Computed values

mBJ gives CdHg2Zn2S5 in Imm2 a theoretical lowest direct band-gap energy E_dir of 1.856 eV.